| crystal | system | method | remark | ε11^S (static, ⊥ c) | εzz (static, z ∥ c) at constant strain |
|---|---|---|---|---|---|
| wurtzite AlN with Sc on 41.7% of the cation sites | (0001) film at -2% biaxial strain, one quasi-random Al28Sc20N48 cell | LDA | not checked against measurements | 10.01 | 13.27 |
| wurtzite GaN with In on 8.33% of the cation sites | (0001) film at -2% biaxial strain, one quasi-random Ga44In4N48 cell | r²SCAN+rVV10 | not checked against measurements | 9.31 | 10.61 |
| wurtzite GaN containing 33.3 at.% lutetium relative to total cations | (0001) film, -2% epitaxial strain, one Ga32Lu16N48 SQS supercell | LDA | not checked against measurements | 10.44 | 12.15 |
| wurtzite GaN containing 8.33 at.% gadolinium relative to total cations | cell and ions relaxed to zero stress, single Ga44Gd4N48 SQS cell | r²SCAN+rVV10 | not checked against measurements | 10.22 | 11.61 |
| wurtzite AlN containing 33.3 at.% lanthanum relative to total cations | (0001) film, -1% epitaxial strain, one Al32La16N48 SQS supercell | r2SCAN | not checked against measurements | 15.80 | 17.78 |
| wz-AlN:Ca,Zr with 16.7% Ca and 16.7% Zr as percentages of all cation sites | cell and ions relaxed to zero stress, single Al32Ca8Zr8N48 SQS cell | r2SCAN | - | 10.25 | 13.72 |
| wz-AlN:Be,Hf with 8.33% Be and 8.33% Hf as percentages of all cation sites | cell and ions relaxed to zero stress, single Al40Be4Hf4N48 SQS cell | PBEsol | - | 9.22 | 13.19 |
| wurtzite Zn0.67Mg0.33O with Ce on 2.08% of the cation sites and compensating vacancies on 2.08% of the cation sites | stress-free, one quasi-random Zn30Mg16CeO48 cell | LDA | not checked against measurements | 9.03 | 9.31 |
| wurtzite GaN with Lu on 16.7% of the cation sites | (0001) film at -3% biaxial strain, one quasi-random Ga40Lu8N48 cell | LDA | not checked against measurements | 9.80 | 11.12 |
| wurtzite AlN with Dy on 25% of the cation sites | stress-free, one quasi-random Al36Dy12N48 cell | r²SCAN+rVV10 | - | 9.76 | 12.22 |
| wurtzite GaN alloyed with Sc at 25% of cation sites, with Sc filling contiguous (0001) planes in turn | Ga36Sc12N48 supercell, cell shape and volume relaxed to zero stress | PBEsol | not checked against measurements | 11.34 | 12.19 |
| wz-GaN:Zn,Ti with 16.7% Zn and 16.7% Ti as percentages of all cation sites | (0001) film, +2% epitaxial strain, one Ga32Zn8Ti8N48 SQS supercell | LDA | not checked against measurements | 12.36 | 14.59 |
| wurtzite ZnO containing 33.3 at.% magnesium relative to total cations | (0001) film, 0% epitaxial strain, one Zn32Mg16O48 SQS supercell | LDA | not checked against measurements | 7.56 | 8.49 |
| wurtzite Al0.67Sc0.33N containing 16.7 at.% yttrium relative to total cations | (0001) film, 0% epitaxial strain, one Al24Sc16Y8N48 SQS supercell | r²SCAN+rVV10 | not checked against measurements | 10.64 | 15.77 |
| wz-GaN:Mg,Ti with 16.7% Mg and 16.7% Ti as percentages of all cation sites | (0001) film, 0% epitaxial strain, one Ga32Mg8Ti8N48 SQS supercell | PBEsol | not checked against measurements | 11.51 | 13.41 |
| wurtzite AlN containing 8.33 at.% scandium relative to total cations | (0001) film, -2% epitaxial strain, one Al44Sc4N48 SQS supercell | LDA | not checked against measurements | 8.27 | 9.83 |
| wz-GaN:Sr,Si with 4.17% Sr and 4.17% Si as percentages of all cation sites | cell and ions relaxed to zero stress, single Ga44Sr2Si2N48 SQS cell | r2SCAN | not checked against measurements | 9.97 | 11.05 |
| wz-AlN:Zn,Hf with 16.7% Zn and 16.7% Hf as percentages of all cation sites | (0001) film, +3% epitaxial strain, one Al32Zn8Hf8N48 SQS supercell | PBEsol | not checked against measurements | 10.69 | 16.22 |
| wurtzite Al0.75Sc0.25N with Zr on 6.25% of the cation sites and compensating vacancies on 2.08% of the cation sites | (0001) film at -3% biaxial strain, one quasi-random Al32Sc12Zr3N48 cell | r²SCAN+rVV10 | not checked against measurements | 9.45 | 13.16 |
| wurtzite AlN containing 4.17 at.% boron relative to total cations | (0001) film, 0% epitaxial strain, one Al46B2N48 SQS supercell | PBEsol | not checked against measurements | 8.45 | 9.94 |
| wurtzite AlN with B on 16.7% of the cation sites | (0001) film at +2% biaxial strain, one quasi-random Al40B8N48 cell | PBEsol | not checked against measurements | 9.88 | 10.83 |
| wz-Al0.75Sc0.25N:Ca,Hf with 4.17% Ca and 4.17% Hf as percentages of all cation sites | cell and ions relaxed to zero stress, single Al32Sc12Hf2Ca2N48 SQS cell | LDA | - | 9.85 | 13.59 |
| wz-AlN:Mg,Zr with 8.33% Mg and 8.33% Zr as percentages of all cation sites | (0001) film, +1% epitaxial strain, one Al40Mg4Zr4N48 SQS supercell | LDA | not checked against measurements | 9.09 | 12.11 |
| wurtzite GaN containing 50 at.% scandium relative to total cations | (0001) film, -1% epitaxial strain, one Ga24Sc24N48 SQS supercell | r2SCAN | not checked against measurements | 10.97 | 14.26 |
| wz-GaN:Mg,Ta with 25% Mg and 12.5% Ta as percentages of all cation sites | cell and ions relaxed to zero stress, single Ga30Mg12Ta6N48 SQS cell | r2SCAN | not checked against measurements | 10.35 | 12.03 |
| wurtzite Al0.67Sc0.33N containing 16.7 at.% indium relative to total cations | cell and ions relaxed to zero stress, single Al24Sc16In8N48 SQS cell | r2SCAN | - | 9.99 | 13.18 |
| wz-AlN:Be,Ti with 8.33% Be and 8.33% Ti as percentages of all cation sites | cell and ions relaxed to zero stress, single Al40Be4Ti4N48 SQS cell | HSE06 | - | 8.80 | 11.42 |
| wurtzite ZnO containing 8.33 at.% beryllium relative to total cations | (0001) film, +2% epitaxial strain, one Zn44Be4O48 SQS supercell | r²SCAN+rVV10 | not checked against measurements | 9.06 | 9.98 |
| wurtzite Al0.75Sc0.25N with Ga on 8.33% of the cation sites | (0001) film at +1% biaxial strain, one quasi-random Al32Sc12Ga4N48 cell | PBEsol | not checked against measurements | 9.90 | 13.49 |
| wurtzite Al0.67Sc0.33N containing 16.7 at.% boron relative to total cations | (0001) film, +1% epitaxial strain, one Al24Sc16B8N48 SQS supercell | r2SCAN | not checked against measurements | 11.13 | 17.12 |
| wurtzite AlN containing 8.33 at.% indium relative to total cations | (0001) film, -2% epitaxial strain, one Al44In4N48 SQS supercell | r2SCAN | not checked against measurements | 7.78 | 9.16 |
| wurtzite GaN with Yb on 33.3% of the cation sites | stress-free, one quasi-random Ga32Yb16N48 cell | r2SCAN | not checked against measurements | 10.69 | 13.46 |